First-principles data

When AuAgK2Cs2Sb2 (space group P-1) is calculated with r2SCAN, the Au–neighbour distance averaged over the 2 closest atoms is 2.667 Å.